We ran DFT-r2SCAN on the (0001) surface of Sn$_4$P$_3$ (R-3m, rhombohedral) (top layer Sn, then P) and found that its surface energy per unit area is 0.33 J/m². When the (10-10) surface of Pt2Ga3 (P-3m1) (ending in half a plane of Ga over PtGa) is calculated with DFT-r2SCAN, the surface energy per unit area is 1.09 J/m². We ran r2SCAN+rVV10 on the (1-13) surface of SrP$_{15}$ (P-1, triclinic) (top layer 3 P, then a half layer of P, 2 P, P, 3 P, a half layer of P and Sr) and found that its surface energy per unit area is 0.27 J/m². When the (111) surface of Y$_3$InN (Pm-3m, cubic) (top layer a half layer of N, then Y$_3$In) is calculated with DFT-r2SCAN, the surface energy per unit area is 1.47 J/m². We ran DFT-r2SCAN on the (101) surface of Sr$_3$Ru$_2$O$_7$ (I4/mmm, tetragonal) (top layer a half layer of Sr, then O, Sr and O) and found that its surface energy per unit area is 1.10 J/m². We ran DFT-r2SCAN on the (100) surface of Ta$_4$SiC$_2$ (Cmcm, orthorhombic) (top layer Ta$_4$SiC$_2$, then Ta$_4$SiC$_2$) and found that its surface energy per unit area is 3.16 J/m². We ran DFT-r2SCAN on the (010) surface of TiW (Pmmn) (ending in TiW over TiW) and found that its surface energy per unit area is 2.61 J/m². When the (100) surface of ZrNi2 (Fd-3m) (ending in half a plane of Zr over 2 Ni) is calculated with DFT-r2SCAN, the surface energy per unit area is 2.05 J/m². We ran DFT-r2SCAN on the (100) surface of γ-TiCu (P4/nmm, tetragonal) (top layer a half layer of TiCu, then TiCu) and found that its surface energy per unit area is 2.43 J/m². We ran r2SCAN+rVV10 on the (131) surface of Sn$_5$Te$_6$ (C2/m, monoclinic) (top layer Sn$_5$Te$_6$, then Sn$_5$Te$_6$) and found that its surface energy per unit area is 0.32 J/m². We ran r2SCAN+rVV10 on the (0 1 0) face of CsDyZnSe3 (#63) (Cs termination above 2 Se) and found that its surface energy per unit area is 0.39 J/m². When the (10-12) surface of YHf$_2$N$_3$ (P-3m1, trigonal) (top layer YHf$_2$N$_3$, then YHf$_2$N$_3$) is calculated with DFT-r2SCAN, the surface energy per unit area is 1.54 J/m². We ran DFT-r2SCAN on the (100) surface of RuMo2S4 (P-1) (ending in S over MoS) and found that its surface energy per unit area is 0.38 J/m². We ran DFT-r2SCAN on the (100) surface of rutile VO2 (P42/mnm) (ending in O over V) and found that its surface energy per unit area is 0.66 J/m². When the (100) surface of NiNb$_2$O$_6$ (Pbcn, orthorhombic) (top layer a half layer of Ni, then O) is calculated with r2SCAN+U, the surface energy per unit area is 1.28 J/m². When the (010) surface of Ca$_2$ScGaTe$_5$ (Cmc2$_1$, orthorhombic) (top layer Te, then Te) is calculated with r2SCAN+rVV10, the surface energy per unit area is 0.40 J/m².